DFT results

Within transition-state theory on optB88-vdW//r²SCAN+rVV10 (no better than guessing on published processes), the initial uptake of MoO2Cl2 with no inhibitor on bare TiC(100) vs. a-HfO2, σ(OH) = 6.7 nm⁻² (precursor at 10 Pa) (remark: r2SCAN+rVV10 missed its lab check on sticking probabilities; first steps on ideal surfaces, not a film's selectivity; one patch of a glass that a learned potential made; this approach missed its lab check on selectivity; uptake on TiC(100) may be too high) is found to have a log₁₀ of the uptake selectivity ratio, TiC(100) over HfO2, at 250 °C of 0.0, a log₁₀ of the uptake selectivity ratio, TiC(100) over HfO2, at 400 °C of 0.0 and a log₁₀ of the uptake selectivity ratio, TiC(100) over HfO2, at 550 °C of 0.1.